First-principles data

HSE06 on r²SCAN geometries run on amorphous In-Ga-Zn-O (In:Ga:Zn = 1:1:2), O atom (bonded to 2 In and 2 Zn at 1.95 to 2.14 Å), non-defective cell, melt-quench realization 1 (remark: such values missed their lab check; a learned potential made the glass) finished: oxygen-17 quadrupolar coupling C_Q = -2.01 MHz
HSE06 on r²SCAN geometries run on InGaZnO₄ (amorphous, low density, 5.53 g/cm³), O atom (bonded to 2 Ga and 1 Zn; 3.40 Å from the defect) at interstitial H (charge -1; as a hydroxyl; nearest metals In at 2.5 Å, In at 2.7 Å, Ga at 2.9 Å, In at 3.0 Å and Ga at 3.0 Å) (remark: such values missed their lab check; a learned potential made the glass; it may ionize in a larger cell; metals trap two of the electrons, and in HSE06 such forms are almost never as stable as charge +1) finished: oxygen-17 quadrupolar coupling C_Q = 5.23 MHz
LAK on r²SCAN geometries run on non-crystalline In-Ga oxide of metal composition In:Ga = 2:1, O atom (of a hydroxyl; neighbours In at 2.19 Å (which has 6 O), In at 2.23 Å (6 O), In at 2.40 Å (5 O); H at 0.980 Å; 0.98 Å from the defect) at interstitial H (charge +1; as a hydroxyl; nearest metals In at 2.6 Å, In at 2.6 Å, In at 2.9 Å, In at 3.2 Å and Ga at 3.4 Å) (remark: such values missed their lab check; a learned potential made the glass) finished: oxygen-17 quadrupolar coupling C_Q = -6.23 MHz, quadrupole asymmetry parameter η = 0.40
LAK on r²SCAN geometries run on In₂O₃ in the amorphous state, O atom (bonded to 4 In; 3.35 Å from the defect) at interstitial H (charge +1; as a hydroxyl; nearest metals In at 2.6 Å, In at 2.8 Å, In at 2.9 Å, In at 3.2 Å and In at 3.3 Å) (remark: such values missed their lab check; a learned potential made the glass) finished: oxygen-17 quadrupolar coupling C_Q = 1.67 MHz
DFT-r2SCAN run on amorphous In-Ga-Zn-O (In:Ga:Zn = 2:1:1), O atom (bonded to 1 In and 2 Ga; to 1 In, 2 Ga and 1 Zn without the defect; 2.60 Å from the defect) at interstitial H (charge -1; as a hydroxyl; nearest metals Ga at 2.4 Å, Zn at 2.6 Å, Ga at 2.6 Å, Ga at 2.6 Å and In at 2.9 Å) (remark: such values missed their lab check; a learned potential made the glass; the structure isn't a minimum in HSE06; metals trap two of the electrons, and in HSE06 such forms are almost never as stable as charge +1; includes a lasting rearrangement of the glass) finished: oxygen-17 quadrupolar coupling C_Q = 5.69 MHz, quadrupole asymmetry parameter η = 0.40
LAK on r²SCAN geometries run on non-crystalline Ga-Zn oxide of metal composition Ga:Zn = 2:1, O atom (bonded to 3 Ga; 3.87 Å from the defect) at interstitial H (charge +1; as a hydroxyl; nearest metals Ga at 2.4 Å, Zn at 2.5 Å, Zn at 2.5 Å, Ga at 2.7 Å and Ga at 2.8 Å) (remark: such values missed their lab check; a learned potential made the glass) finished: oxygen-17 quadrupolar coupling C_Q = 4.02 MHz
DFT-r2SCAN run on amorphous In-Ga-Zn-O (In:Ga:Zn = 1:3:2), O atom (bonded to 1 In and 2 Ga; 2.70 Å from the defect) at interstitial H (charge -1; as H on metal; nearest metals In at 1.8 Å, Ga at 2.7 Å, Ga at 2.7 Å, Zn at 2.8 Å and Zn at 2.9 Å) (remark: such values missed their lab check; a learned potential made the glass; usually not the lowest form at this charge) finished: oxygen-17 quadrupolar coupling C_Q = 5.69 MHz, quadrupole asymmetry parameter η = 0.05
LAK on r²SCAN geometries run on amorphous In-Ga-Zn-O (In:Ga:Zn = 3:1:2), O atom (bonded to 3 In and 1 Ga at 1.84 to 2.53 Å), non-defective cell, melt-quench realization 3 (remark: such values missed their lab check; a learned potential made the glass) finished: oxygen-17 quadrupolar coupling C_Q = -2.90 MHz
HSE06 on r²SCAN geometries run on non-crystalline In-Ga oxide of metal composition In:Ga = 3:1, O atom (bonded to 2 In and 1 Ga at 1.81 to 2.18 Å), non-defective cell, melt-quench realization 1 (remark: such values missed their lab check; a learned potential made the glass; the sign means little, as η is near 1) finished: oxygen-17 quadrupolar coupling C_Q = 4.94 MHz
DFT-r2SCAN run on amorphous In-Ga-Zn-O (In:Ga:Zn = 2:1:2), O atom (bonded to 3 In and 1 Zn at 2.01 to 2.20 Å), non-defective cell, melt-quench realization 2 (remark: such values missed their lab check; a learned potential made the glass) finished: oxygen-17 quadrupolar coupling C_Q = 0.79 MHz, quadrupole asymmetry parameter η = 0.82
DFT-r2SCAN run on amorphous In-Ga-Zn-O (In:Ga:Zn = 1:2:1), O atom (bonded to 1 Ga and 3 Zn; 2.70 Å from the defect) at interstitial H (charge -1; as a hydroxyl; nearest metals Zn at 2.3 Å, Zn at 2.4 Å, Ga at 2.5 Å, In at 2.7 Å and In at 3.0 Å) (remark: such values missed their lab check; a learned potential made the glass; metals trap two of the electrons, and in HSE06 such forms are almost never as stable as charge +1) finished: oxygen-17 quadrupolar coupling C_Q = 1.85 MHz, quadrupole asymmetry parameter η = 0.67
LAK on r²SCAN geometries run on amorphous In-Ga-Zn-O (In:Ga:Zn = 3:1:1), O atom (bonded to 1 Ga and 2 Zn; 1.65 Å from the defect) at interstitial H (charge +1; as a hydroxyl; nearest metals Zn at 2.4 Å, Zn at 2.4 Å, In at 2.6 Å, Zn at 2.8 Å and Zn at 2.9 Å) (remark: such values missed their lab check; a learned potential made the glass) finished: oxygen-17 quadrupolar coupling C_Q = -3.53 MHz
DFT-r2SCAN run on amorphous In-Ga-Zn-O (In:Ga:Zn = 1:1:4), O atom (bonded to 2 In, 1 Ga and 1 Zn; 3.94 Å from the defect) at interstitial H (charge -1; as a hydroxyl; nearest metals Zn at 2.4 Å, Zn at 2.4 Å, Ga at 3.1 Å, In at 3.4 Å and Ga at 3.4 Å) (remark: such values missed their lab check; a learned potential made the glass; metals trap two of the electrons, and in HSE06 such forms are almost never as stable as charge +1; the sign means little, as η is near 1) finished: oxygen-17 quadrupolar coupling C_Q = 2.56 MHz, quadrupole asymmetry parameter η = 0.96
r²SCAN with semicore states run on non-crystalline In-Ga oxide of metal composition In:Ga = 1:1, O atom (bonded to 2 In and 1 Ga at 1.85 to 2.09 Å), non-defective cell, melt-quench realization 2 (remark: such values missed their lab check; a learned potential made the glass; the sign means little, as η is near 1) finished: oxygen-17 quadrupolar coupling C_Q = -4.58 MHz
DFT-r2SCAN run on amorphous In-Ga-Zn-O (In:Ga:Zn = 5:1:3), O atom (neighbours In at 2.06 Å (which has 6 O), In at 2.08 Å (5 O), In at 2.09 Å (5 O), In at 2.46 Å (6 O); 3.97 Å from the defect) at interstitial H (charge -1; as H on metal; nearest metals In at 1.8 Å, In at 2.1 Å, Zn at 2.3 Å, In at 3.2 Å and In at 3.3 Å) (remark: such values missed their lab check; a learned potential made the glass; usually not the lowest form at this charge; includes a lasting rearrangement of the glass) finished: oxygen-17 quadrupolar coupling C_Q = 3.55 MHz, quadrupole asymmetry parameter η = 0.32
r²SCAN with semicore states run on amorphous In-Ga-Zn-O (In:Ga:Zn = 2:3:1), O atom (bonded to 1 Ga and 3 Zn at 1.83 to 2.19 Å), non-defective cell, melt-quench realization 2 (remark: such values missed their lab check; a learned potential made the glass; the sign means little, as η is near 1) finished: oxygen-17 quadrupolar coupling C_Q = -2.53 MHz
DFT-r2SCAN run on non-crystalline In-Zn oxide of metal composition In:Zn = 1:1, O atom (bonded to 3 In and 1 Zn; 2.93 Å from the defect) at an O vacancy (charge 0; the missing O was bonded to 2 In and 2 Zn; nearest metals Zn at 1.6 Å, In at 2.0 Å, Zn at 2.1 Å, In at 2.3 Å and Zn at 3.4 Å) (remark: such values missed their lab check; a learned potential made the glass; it may ionize in a larger cell) finished: oxygen-17 quadrupolar coupling C_Q = -2.42 MHz, quadrupole asymmetry parameter η = 0.67
LAK on r²SCAN geometries run on amorphous In-Ga-Zn-O (In:Ga:Zn = 4:2:3), O atom (bonded to 1 In and 2 Zn; 3.66 Å from the defect) at an O vacancy (charge +2; the missing O was bonded to 3 In; nearest metals In at 2.3 Å, In at 2.4 Å, In at 2.7 Å, Ga at 3.0 Å and Zn at 3.1 Å) (remark: such values missed their lab check; a learned potential made the glass; includes a lasting rearrangement of the glass) finished: oxygen-17 quadrupolar coupling C_Q = 3.34 MHz
LAK on r²SCAN geometries run on amorphous In-Ga-Zn-O (In:Ga:Zn = 2:2:1), O atom (bonded to 3 In and 1 Zn at 2.12 to 2.34 Å), non-defective cell, melt-quench realization 2 (remark: such values missed their lab check; a learned potential made the glass) finished: oxygen-17 quadrupolar coupling C_Q = -2.45 MHz
r²SCAN with semicore states run on amorphous In-Ga-Zn-O (In:Ga:Zn = 2:1:3), O atom (bonded to 1 Ga and 2 Zn at 1.77 to 1.97 Å), non-defective cell, melt-quench realization 2 (remark: such values missed their lab check; a learned potential made the glass) finished: oxygen-17 quadrupolar coupling C_Q = 4.69 MHz
LAK on r²SCAN geometries run on non-crystalline Ga-Zn oxide of metal composition Ga:Zn = 5:1, O atom (bonded to 3 Ga; to 2 Ga without the defect; 3.97 Å from the defect) at interstitial H (charge +1; as a hydroxyl; nearest metals Ga at 2.4 Å, Ga at 2.6 Å, Ga at 2.6 Å, Ga at 2.8 Å and Ga at 3.4 Å) (remark: such values missed their lab check; a learned potential made the glass; includes a lasting rearrangement of the glass) finished: oxygen-17 quadrupolar coupling C_Q = 6.04 MHz
LAK on r²SCAN geometries run on amorphous In-Ga-Zn oxide (In:Ga:Zn = 4:1:1), O atom (bonded to 2 In and 2 Zn; 3.50 Å from the defect) at interstitial H (charge -1; as a hydroxyl; nearest metals In at 2.3 Å, Zn at 2.4 Å, In at 2.6 Å, In at 2.7 Å and In at 3.4 Å) (remark: such values missed their lab check; a learned potential made the glass; it may ionize in a larger cell; metals trap two of the electrons, and in HSE06 such forms are almost never as stable as charge +1; includes a lasting rearrangement of the glass) finished: oxygen-17 quadrupolar coupling C_Q = 1.18 MHz
LAK on r²SCAN geometries run on Ga₂O₃ in the amorphous state, O atom (bonded to 3 Ga at 1.83 to 2.11 Å), non-defective cell, melt-quench realization 4 (remark: such values missed their lab check; a learned potential made the glass) finished: oxygen-17 quadrupolar coupling C_Q = 4.80 MHz